{"compound": "Z-phase NbCrN", "method": "optB88-vdW", "near-Fermi-level density of states (DOS, window half-width ≈ 0.4 eV) [states/eV per atom]": 0.403}
{"compound": "Ta2W3C5", "space_group": "#187", "system": "niobium-on-tantalum substitution (NbTa), doped with 25% niobium", "method": "WC", "near-Fermi-level density of states (DOS, window half-width ≈ 0.4 eV) [states/eV per atom]": 0.423}
{"compound": "MnFe5Co6", "space_group": "#71", "system": "neutral boron in an interstitial position (B(i)), supercell of 24 atoms", "method": "hybrid DFT (HSE06)", "near-Fermi-level density of states (DOS, window half-width ≈ 0.4 eV) [states/eV per atom]": 0.148, "spin polarization P close to the Fermi level [%]": 51.04, "net spin magnetisation per cell [Bohr magnetons]": 58.84, "largest local spin magnetic moment μ_spin [Bohr magnetons]": 3.471}
{"compound": "InAu2Sb", "space_group": "#6", "system": "neutral vacant antimony site (VSb), supercell of 32 atoms", "method": "DFT (r2SCAN)", "near-Fermi-level density of states (DOS, window half-width ≈ 0.4 eV) [states/eV per atom]": 0.388}
{"compound": "Cu3Au-type MnPt3", "system": "aluminum-on-platinum substitution (AlPt), 1/24 substitution", "method": "DFT (r2SCAN)", "near-Fermi-level density of states (DOS, window half-width ≈ 0.4 eV) [states/eV per atom]": 0.594, "spin polarization P close to the Fermi level [%]": 15.29, "largest local spin magnetic moment μ_spin [Bohr magnetons]": 4.138}
{"compound": "TaRh2", "space_group": "P63/mmc", "system": "neutral Rh vacancy (11-fold site), 36-atom cell", "method": "hybrid DFT (HSE06)", "near-Fermi-level density of states (DOS, window half-width ≈ 0.4 eV) [states/eV per atom]": 0.534}
{"compound": "W3B2", "space_group": "P4/mbm", "system": "P substituting for B, 1 in 12", "method": "DFT (PBEsol)", "near-Fermi-level density of states (DOS, window half-width ≈ 0.4 eV) [states/eV per atom]": 0.467}
{"compound": "ZrPd9Sb2", "space_group": "P4/mmm", "method": "DFT (LDA)", "near-Fermi-level density of states (DOS, window half-width ≈ 0.4 eV) [states/eV per atom]": 0.476}
{"compound": "Ca4Bi2Sb", "space_group": "I-42d", "system": "In substituting for Bi, 1 in 8", "method": "rMS-RPBEl", "near-Fermi-level density of states (DOS, window half-width ≈ 0.4 eV) [states/eV per atom]": 0.233}
{"compound": "ScZn2", "space_group": "#189", "system": "magnesium-on-scandium substitution (MgSc), 1/9 substitution", "method": "hybrid DFT (HSE06)", "near-Fermi-level density of states (DOS, window half-width ≈ 0.4 eV) [states/eV per atom]": 0.377}
{"compound": "MnFeSi4", "space_group": "P4/mmm", "method": "r2SCAN+rVV10", "near-Fermi-level density of states (DOS, window half-width ≈ 0.4 eV) [states/eV per atom]": 0.369, "spin polarization P close to the Fermi level [%]": -14.54, "largest local spin magnetic moment μ_spin [Bohr magnetons]": 0.772}
{"compound": "Cu2SnTe3", "space_group": "Imm2", "system": "Pb substituting for Cu, 1 in 10", "method": "DFT (r2SCAN)", "near-Fermi-level density of states (DOS, window half-width ≈ 0.4 eV) [states/eV per atom]": 0.261}
{"compound": "NiAg2Al5", "space_group": "R3m", "method": "r2SCAN+SOC", "near-Fermi-level density of states (DOS, window half-width ≈ 0.4 eV) [states/eV per atom]": 0.406}
{"compound": "Hf3Ti7Ga3Sb3", "space_group": "#189", "system": "arsenic-on-antimony substitution (AsSb), 1/6 substitution", "method": "r2SCAN+SOC", "near-Fermi-level density of states (DOS, window half-width ≈ 0.4 eV) [states/eV per atom]": 0.674}
{"compound": "Nb3Co", "space_group": "#223", "system": "neutral vacant cobalt site (VCo), supercell of 32 atoms", "method": "hybrid DFT (HSE06)", "near-Fermi-level density of states (DOS, window half-width ≈ 0.4 eV) [states/eV per atom]": 0.679}
{"compound": "Ta4GaC3", "space_group": "#194", "system": "silicon-on-gallium substitution (SiGa), doped with 16.7% silicon", "method": "DFT (r2SCAN)", "near-Fermi-level density of states (DOS, window half-width ≈ 0.4 eV) [states/eV per atom]": 0.313}
{"compound": "NbMo15", "space_group": "#221", "system": "neutral vacant molybdenum site (VMo) (site 2 of 4), supercell of 32 atoms", "method": "DFT (PBEsol)", "near-Fermi-level density of states (DOS, window half-width ≈ 0.4 eV) [states/eV per atom]": 0.623}
{"compound": "Ca2CuGe2", "space_group": "#12", "method": "r2SCAN+D3(BJ)-ATM", "near-Fermi-level density of states (DOS, window half-width ≈ 0.4 eV) [states/eV per atom]": 0.316}
{"compound": "TaPdCu4", "space_group": "#216", "system": "silver-on-palladium substitution (AgPd), 1/4 substitution", "method": "r2SCAN+SOC", "near-Fermi-level density of states (DOS, window half-width ≈ 0.4 eV) [states/eV per atom]": 0.431}
{"compound": "Hf2FePdCu2Al2", "space_group": "#25", "method": "DFT (r2SCAN)", "near-Fermi-level density of states (DOS, window half-width ≈ 0.4 eV) [states/eV per atom]": 0.430, "largest local spin magnetic moment μ_spin [Bohr magnetons]": 1.960}
{"compound": "V3Ir4Al8", "space_group": "Pm-3m", "system": "neutral Al interstitial, 30-atom cell", "method": "DFT (PBEsol)", "near-Fermi-level density of states (DOS, window half-width ≈ 0.4 eV) [states/eV per atom]": 0.520, "spin polarization P close to the Fermi level [%]": 47.75, "net spin magnetisation per cell [Bohr magnetons]": 14.42, "largest local spin magnetic moment μ_spin [Bohr magnetons]": 1.882}
{"compound": "BaSr2InO", "space_group": "#123", "system": "neutral vacant strontium site (VSr), supercell of 30 atoms", "method": "EV93", "near-Fermi-level density of states (DOS, window half-width ≈ 0.4 eV) [states/eV per atom]": 0.689}
{"compound": "NbMo3S3Se5", "space_group": "#8", "system": "bromine-on-selenium substitution (BrSe) (site 3 of 5), 1/10 substitution", "method": "r2SCAN+D3(BJ)+SOC", "near-Fermi-level density of states (DOS, window half-width ≈ 0.4 eV) [states/eV per atom]": 0.316}
{"compound": "B2 RuAl", "system": "manganese-on-aluminum substitution (MnAl), 1/16 substitution", "method": "DFT (PBEsol)", "near-Fermi-level density of states (DOS, window half-width ≈ 0.4 eV) [states/eV per atom]": 0.762, "spin polarization P close to the Fermi level [%]": 4.47, "largest local spin magnetic moment μ_spin [Bohr magnetons]": 2.466}